Calculated properties

the reaction (CH3)3CNH2* → CH3C(CH2)(CH3)NH2* + H* on Mo(110) precovered with 10.7 F per nm², 1.12 nm² cell by r2SCAN+rVV10//rev-vdW-DF2 (remark: the same calculation in rev-vdW-DF2 missed its lab check on clean surfaces' barriers; the layer has a lower arrangement that the search missed; the layer rearranges into a higher form than its reference, and a lower one may exist; any barrier to entering the layer is left out) -> E_a,app (from the gas-phase reactant) -0.80 eV
CH3OH(a) → CH3O(a) + H(a) on Ru(0001) precovered with 0.6 p-cymene/nm², 1.59 nm² cell, cymene: p-cymene by rev-vdW-DF2 (remark: this method missed its lab check on clean surfaces' barriers; any barrier to entering the layer is left out) -> E_a,app (from the gas-phase reactant) -0.01 eV